r2SCAN+rVV10 gives Ru2AlSi [Fm-3m, no. 225] (uniaxially strained by -0.5% along [110]) an average DOS within approximately ±0.2 eV of the Fermi level of 0.389 states/eV per atom and a mean Fermi velocity ⟨vF⟩ of 6.674 10⁵ m/s.

WC predicts that RhZn2Ga [P4/mmm, no. 123] (using the RhCu2Ga cell parameters) has an average DOS within approximately ±0.2 eV of the Fermi level of 0.359 states/eV per atom and a mean Fermi velocity ⟨vF⟩ of 8.092 10⁵ m/s.

HISS predicts that Zn2Cu [P4/nmm] (-1.2% biaxial strain in the (001) plane) has an average DOS within approximately ±0.2 eV of the Fermi level of 0.167 states/eV per atom, an elastic strain energy of -0.012 meV per atom and a direction-averaged in-plane stress σip (positive for tension) of -0.167 GPa.

HSE12s predicts that Pd4AuCu [P4/mmm, no. 123] has an average DOS within approximately ±0.2 eV of the Fermi level of 0.514 states/eV per atom.

DFT-PBEsol gives WTaGeSi3 [Amm2, no. 38] an average DOS within approximately ±0.2 eV of the Fermi level of 0.245 states/eV per atom, a GH of 165.5 GPa, a Young's modulus (Voigt–Reuss–Hill average) of 390.2 GPa, an unscreened plasma energy averaged over polarisation directions of 4.311 eV, a bulk resistivity × MFP, directional mean of 17.51 10⁻¹⁶ Ω m² and a polycrystalline Poisson's ratio ν (Hill average) of 0.179.

DFT-PBEsol predicts that Ta3Mn [P4/mmm] has an average DOS within approximately ±0.2 eV of the Fermi level of 0.981 states/eV per atom, a mean Fermi velocity ⟨vF⟩ of 4.577 10⁵ m/s, a GH of 63.76 GPa, a Young's modulus (Voigt–Reuss–Hill average) of 174.7 GPa, a C11 of 299.8 GPa and a C12 of 204.4 GPa.

PBEsol+D3 predicts that Cu4S3O [I-42m, no. 121] has an average DOS within approximately ±0.2 eV of the Fermi level of 0.421 states/eV per atom.

DFT (LDA) predicts that ScGe2 [Cmcm, no. 63] (+3.6% [001] uniaxial strain, lateral dimensions fixed) has an average DOS within approximately ±0.2 eV of the Fermi level of 0.377 states/eV per atom, an elastic strain energy of 13.28 meV per atom and an applied uniaxial stress (σ > 0 for tension) of 6.590 GPa.

DFT (r2SCAN) predicts that Zr2AlIn [Pmmm] has an average DOS within approximately ±0.2 eV of the Fermi level of 0.653 states/eV per atom, a mean Fermi velocity ⟨vF⟩ of 4.361 10⁵ m/s, an unscreened plasma energy averaged over polarisation directions of 4.882 eV and a bulk resistivity × MFP, directional mean of 11.78 10⁻¹⁶ Ω m².

DFT (LDA) predicts that hexagonal ZrO [P-62m] (+5.4% shear strain between [0001] and [1-100]) has an average DOS within approximately ±0.2 eV of the Fermi level of 0.071 states/eV per atom, an elastic strain energy of 17.01 meV per atom and a shear stress τ of 8.129 GPa.

TM gives RuAl7 [P-1, no. 2] an average DOS within approximately ±0.2 eV of the Fermi level of 0.461 states/eV per atom.

PBEsol+SOC gives SnGe4C [I-4m2, no. 119] (remark: doubtful: the average over energy may be far from the value at the Fermi level itself, and can even change the other way) an average DOS within approximately ±0.2 eV of the Fermi level of 0.207 states/eV per atom.

SCAN+rVV10 predicts that Ag2GeSn [P4/mmm] has an average DOS within approximately ±0.2 eV of the Fermi level of 0.339 states/eV per atom.

SCAN+rVV10 gives LaOsSi3 [I4mm] (-2% biaxial strain in the (001) plane) an average DOS within approximately ±0.2 eV of the Fermi level of 0.348 states/eV per atom, an elastic strain energy of 10.84 meV per atom and a direction-averaged in-plane stress σip (positive for tension) of -4.965 GPa.

optB88-vdW gives Pb2TaO4 [I4/mmm, no. 139] (2 GPa) an average DOS within approximately ±0.2 eV of the Fermi level of 0.392 states/eV per atom.

DFT-PBEsol gives RhCuAl3 [I4mm, no. 107] an average DOS within approximately ±0.2 eV of the Fermi level of 0.334 states/eV per atom, a GH of 43.12 GPa, a Young's modulus (Voigt–Reuss–Hill average) of 116.8 GPa, a C11 of 214.0 GPa, a C12 of 88.52 GPa and a C13 of 120.5 GPa.